First-principles data

Task: estimate the PET-MAD-S 1.6 (machine-learned potential) result for RbCdIrI4Cl2 (space group C2).
Answer: modulus of rigidity (Hill average) 5.61 GPa, Young's modulus E in the Hill approximation 14.99 GPa, highest Γ-point phonon frequency of the simulation cell 304.8 cm⁻¹, Voigt-Reuss-Hill Poisson ratio ν_VRH 0.336, polycrystalline P-wave velocity 2.177 km s⁻¹ and S-wave velocity of the polycrystalline material 1.082 km s⁻¹

Q: What does EAM (force field) give for Pt2AuCu (space group P4mm)?
A: The modulus of rigidity (Hill average) is 53.35 GPa, the Young's modulus E in the Hill approximation is 146.8 GPa, the elastic constant C11 is 301.4 GPa, the elastic constant C12 is 151.5 GPa, the elastic constant C13 is 173.7 GPa and the elastic constant C33 is 208.6 GPa.

Q: What does PET-OMat-S (machine-learned potential) give for CdSn3S4 (space group P4/mmm)?
A: The modulus of rigidity (Hill average) is 23.62 GPa, the Young's modulus E in the Hill approximation is 61.99 GPa, the elastic constant C11 is 86.88 GPa, the elastic constant C12 is 53.92 GPa, the elastic constant C13 is 22.89 GPa and the elastic constant C33 is 121.9 GPa.

Task: estimate the PET-MAD-S 1.6 (machine-learned potential) result for MgPtSn (space group F-43m).
Answer: modulus of rigidity (Hill average) 21.60 GPa, Young's modulus E in the Hill approximation 59.85 GPa, elastic constant C11 121.7 GPa, elastic constant C12 69.44 GPa, elastic constant C44 19.01 GPa and Voigt-Reuss-Hill Poisson ratio ν_VRH 0.385

Task: estimate the PET-OMAD-S (machine-learned potential) result for RbCdBiBr3Cl3 (space group P1).
Answer: modulus of rigidity (Hill average) 3.79 GPa, Young's modulus E in the Hill approximation 10.20 GPa, Voigt-Reuss-Hill Poisson ratio ν_VRH 0.347, polycrystalline P-wave velocity 2.020 km s⁻¹, S-wave velocity of the polycrystalline material 0.978 km s⁻¹ and θD from elastic constants 99.97 K

Task: estimate the PET-OMat-S (machine-learned potential) result for TiNbSi2As2 (space group P4mm).
Answer: modulus of rigidity (Hill average) 87.97 GPa, Young's modulus E in the Hill approximation 217.1 GPa, elastic constant C11 235.8 GPa, elastic constant C12 87.03 GPa, elastic constant C13 78.71 GPa and elastic constant C33 263.6 GPa

Q: What does MACE-MPA-0+D3(BJ) (machine-learned potential) give for Ba3Lu4O9 (space group R32)?
A: The modulus of rigidity (Hill average) is 57.24 GPa, the Young's modulus E in the Hill approximation is 147.1 GPa, the elastic constant C11 is 204.1 GPa, the elastic constant C12 is 83.45 GPa, the elastic constant C13 is 56.92 GPa and the elastic constant C33 is 224.0 GPa.

Task: estimate the PBE0-1/3 result for MgCd2ZnS2O2 (space group Pm).
Answer: modulus of rigidity (Hill average) 23.60 GPa, Young's modulus E in the Hill approximation 64.99 GPa, highest Γ-point phonon frequency of the simulation cell 567.3 cm⁻¹, energy relative to the composition-weighted average of MgCd2ZnO4 and MgCd2ZnS4 in their Pm forms 6.892 meV/atom, Voigt-Reuss-Hill Poisson ratio ν_VRH 0.377 and polycrystalline P-wave velocity 5.012 km s⁻¹

Task: estimate the PET-OMat-S (machine-learned potential) result for LiScC (space group F-43m).
Answer: modulus of rigidity (Hill average) 62.16 GPa, Young's modulus E in the Hill approximation 158.0 GPa, elastic constant C11 258.4 GPa, elastic constant C12 42.95 GPa, elastic constant C44 42.28 GPa and Voigt-Reuss-Hill Poisson ratio ν_VRH 0.271

Task: estimate the rigid-ion Morse (force field) result for SrZrSi2O7 (space group Cmcm).
Answer: modulus of rigidity (Hill average) 42.86 GPa, Young's modulus E in the Hill approximation 115.2 GPa, Voigt-Reuss-Hill Poisson ratio ν_VRH 0.344, polycrystalline P-wave velocity 6.749 km s⁻¹, S-wave velocity of the polycrystalline material 3.288 km s⁻¹ and θD from elastic constants 465.2 K

Task: estimate the PET-OMat-S (machine-learned potential) result for MgCd4SeTe4 (space group Imm2).
Answer: modulus of rigidity (Hill average) 14.01 GPa, Young's modulus E in the Hill approximation 37.21 GPa, Voigt-Reuss-Hill Poisson ratio ν_VRH 0.328, polycrystalline P-wave velocity 3.267 km s⁻¹, S-wave velocity of the polycrystalline material 1.653 km s⁻¹ and θD from elastic constants 169.6 K

Q: What does r2SCAN give for AlSiP (space group R3m)?
A: The modulus of rigidity (Hill average) is 55.94 GPa, the Young's modulus E in the Hill approximation is 139.3 GPa, the elastic constant C11 is 173.0 GPa, the elastic constant C12 is 56.71 GPa and the elastic constant C13 is 40.55 GPa.

Q: What does SOGGA give for CoPt7 (space group Fm-3m)?
A: The modulus of rigidity (Hill average) is 97.59 GPa, the Young's modulus E in the Hill approximation is 263.3 GPa, the elastic constant C11 is 388.1 GPa, the elastic constant C12 is 241.3 GPa, the elastic constant C44 is 118.1 GPa and the maximum local spin moment is 2.072 μB.

Task: estimate the PBEsol result for ordered GaP0.6Sb0.4 (space group Imm2).
Answer: modulus of rigidity (Hill average) 42.20 GPa, Young's modulus E in the Hill approximation 104.9 GPa, Voigt-Reuss-Hill Poisson ratio ν_VRH 0.243, Vickers hardness predicted by an empirical model 6.373 GPa and polycrystalline P-wave velocity 5.029 km s⁻¹

Task: estimate the PET-OMAD-S (machine-learned potential) result for Sc2Pd3Sn2 (space group R3m).
Answer: modulus of rigidity (Hill average) 34.57 GPa, Young's modulus E in the Hill approximation 93.99 GPa, elastic constant C11 171.0 GPa, elastic constant C12 98.87 GPa, elastic constant C13 72.06 GPa and elastic constant C33 176.3 GPa

Task: estimate the PET-OMat-S (machine-learned potential) result for Pt9AlGa2 (space group P-3m1).
Answer: modulus of rigidity (Hill average) 72.61 GPa, Young's modulus E in the Hill approximation 195.3 GPa, highest Γ-point phonon frequency of the simulation cell 223.9 cm⁻¹, energy relative to the composition-weighted average of Pt3Al and Pt3Ga in their Pm-3m forms -0.966 meV/atom, Voigt-Reuss-Hill Poisson ratio ν_VRH 0.345 and polycrystalline P-wave velocity 4.185 km s⁻¹

Q: What does r2SCAN give for GdSc5TeO12 (space group P1)?
A: The modulus of rigidity (Hill average) is 79.42 GPa, the Young's modulus E in the Hill approximation is 206.0 GPa, the highest Γ-point phonon frequency of the simulation cell is 743.7 cm⁻¹, the maximum local spin moment is 6.888 μB, the energy relative to the composition-weighted average of Gd6TeO12 and Sc6TeO12 in their R-3 forms is 16.32 meV/atom and the Voigt-Reuss-Hill Poisson ratio ν_VRH is 0.297.

Task: estimate the PET-OMat-S (machine-learned potential) result for Ca2PtCu3 (space group R-3m).
Answer: modulus of rigidity (Hill average) 27.05 GPa, Young's modulus E in the Hill approximation 72.88 GPa, elastic constant C11 108.7 GPa, elastic constant C12 60.74 GPa, elastic constant C13 61.15 GPa and elastic constant C33 134.1 GPa

Q: What does PET-OMAD-S (machine-learned potential) give for RbMgInCl6 (space group P312)?
A: The modulus of rigidity (Hill average) is 6.54 GPa, the Young's modulus E in the Hill approximation is 17.22 GPa, the elastic constant C11 is 35.77 GPa, the elastic constant C12 is 15.77 GPa, the elastic constant C13 is 11.85 GPa and the elastic constant C33 is 13.29 GPa.

Q: What does PET-OMAD-S (machine-learned potential) give for HgCdSTe (space group P3m1)?
A: The modulus of rigidity (Hill average) is 6.89 GPa, the Young's modulus E in the Hill approximation is 19.71 GPa, the elastic constant C11 is 63.43 GPa, the elastic constant C12 is 40.77 GPa, the elastic constant C13 is 35.90 GPa and the elastic constant C33 is 75.63 GPa.

Q: What does MACE-MPA-0 (machine-learned potential) give for ZrTiLiIn (space group P4mm)?
A: The modulus of rigidity (Hill average) is 24.30 GPa, the Young's modulus E in the Hill approximation is 65.12 GPa, the elastic constant C11 is 71.23 GPa, the elastic constant C12 is 59.56 GPa, the elastic constant C13 is 69.59 GPa and the elastic constant C33 is 96.24 GPa.

Q: What does PET-OMat-S (machine-learned potential) give for LaIrC2 (space group Cmcm)?
A: The modulus of rigidity (Hill average) is 74.64 GPa, the Young's modulus E in the Hill approximation is 193.4 GPa, the Voigt-Reuss-Hill Poisson ratio ν_VRH is 0.295, the polycrystalline P-wave velocity is 5.051 km s⁻¹, the S-wave velocity of the polycrystalline material is 2.722 km s⁻¹ and the θD from elastic constants is 369.8 K.

Q: What does PET-OMat-S (machine-learned potential) give for VW3CN3 (space group Pmm2)?
A: The modulus of rigidity (Hill average) is 211.5 GPa, the Young's modulus E in the Hill approximation is 530.5 GPa, the Voigt-Reuss-Hill Poisson ratio ν_VRH is 0.254, the polycrystalline P-wave velocity is 6.866 km s⁻¹, the S-wave velocity of the polycrystalline material is 3.943 km s⁻¹ and the θD from elastic constants is 604.9 K.

Task: estimate the PET-MAD-S 1.6 (machine-learned potential) result for MgZn3SeS2Te (space group Amm2).
Answer: modulus of rigidity (Hill average) 26.24 GPa, Young's modulus E in the Hill approximation 68.50 GPa, highest Γ-point phonon frequency of the simulation cell 319.6 cm⁻¹, energy relative to the composition-weighted average of MgZn3Se3Te and MgZn3S3Te in their Amm2 forms 10.01 meV/atom, Voigt-Reuss-Hill Poisson ratio ν_VRH 0.305 and polycrystalline P-wave velocity 4.628 km s⁻¹